Computed values

| Compound | Space group | Functional | Energy of mixing from SrPdSe2 and SrNiSe2 in the Cmcm structure [meV/atom] |
|---|---|---|---|
| monoclinic Sr2NiPdSe4 | C2/m | r2SCAN meta-GGA | 4.167 |